Simulation summary

Calculations on Os on Zn's site in wurtzite ZnO (space group P63mc) (charge +3, spin 1/2, about Cs symmetry, nucleus: Zn with 4 O at 1.95 to 2.08 Å, 3.43 Å from the atom with the most spin) with DD-PBE0 on HSE06 geometries (remark: the isotropic part lacks core polarization) yield a ⁶⁷Zn Fermi contact parameter a of 6.80 MHz and a b(⁶⁷Zn) (hyperfine convention A∥ = a + 2b) of 0.82 MHz.